Simulation summary

LDA+U run on Ir2CrGaO8 (Immm) finished: D(E) averaged from about 0.4 eV below to about 0.4 eV above E_F = 0.425 states/eV per atom, spin polarization near the Fermi level = 0.65 %, largest atomic spin magnetic moment = 2.705 μ_B
r2SCAN+SOC run on Zn2Y6Ga3Si (No. 107) finished: D(E) averaged from about 0.4 eV below to about 0.4 eV above E_F = 0.482 states/eV per atom
PBEsol run on Y6Pt3AlGa2 (No. 5) finished: D(E) averaged from about 0.4 eV below to about 0.4 eV above E_F = 0.799 states/eV per atom, isotropic shear modulus μ (Hill approximation) = 29.20 GPa, Hill-averaged Young's modulus = 78.74 GPa, maximum phonon frequency at Γ (simulation cell) = 301.3 1/cm, enthalpy of mixing ΔH_mix from the Amm2 end members Y2PtAl and Y2PtGa = -1.273 meV per atom, Poisson's ratio from the Hill-averaged bulk and shear moduli = 0.348
r2SCAN run on LuScB4 (No. 47) finished: D(E) averaged from about 0.4 eV below to about 0.4 eV above E_F = 0.267 states/eV per atom, enthalpy of mixing ΔH_mix from the P6/mmm end members ScB2 and LuB2 = 7.862 meV per atom
r2SCAN+SOC run on AuAgSn (No. 44) finished: D(E) averaged from about 0.4 eV below to about 0.4 eV above E_F = 0.353 states/eV per atom
HSE06 run on AuPt2 (No. 12) finished: D(E) averaged from about 0.4 eV below to about 0.4 eV above E_F = 0.808 states/eV per atom
r2SCAN run on SrIrFeGe2 (I-4m2) finished: D(E) averaged from about 0.4 eV below to about 0.4 eV above E_F = 0.580 states/eV per atom, spin polarization near the Fermi level = -15.84 %, maximum phonon frequency at Γ (simulation cell) = 241.6 1/cm, largest atomic spin magnetic moment = 2.780 μ_B
LDA run on MgMoSe4 (No. 15), (010) plane strained biaxially by +3% finished: D(E) averaged from about 0.4 eV below to about 0.4 eV above E_F = 0.322 states/eV per atom, energy difference ΔE with respect to the unstrained lattice = 9.660 meV per atom, mean in-plane stress σ_∥ (positive = tensile) = 2.179 GPa
rVV10 run on WTiSe3Te (No. 156), (0001) plane strained biaxially by -1.5% finished: D(E) averaged from about 0.4 eV below to about 0.4 eV above E_F = 0.449 states/eV per atom, energy difference ΔE with respect to the unstrained lattice = 4.950 meV per atom, mean in-plane stress σ_∥ (positive = tensile) = -2.171 GPa
PBEsol run on BaNbB4 (No. 65) finished: D(E) averaged from about 0.4 eV below to about 0.4 eV above E_F = 0.267 states/eV per atom, maximum phonon frequency at Γ (simulation cell) = 763.0 1/cm
optPBE-vdW run on VRhZn (No. 129) finished: D(E) averaged from about 0.4 eV below to about 0.4 eV above E_F = 0.716 states/eV per atom
rev-vdW-DF2 run on Sc3Ti2GaCo6 (Immm) finished: D(E) averaged from about 0.4 eV below to about 0.4 eV above E_F = 0.654 states/eV per atom, spin polarization near the Fermi level = 19.76 %, largest atomic spin magnetic moment = 0.506 μ_B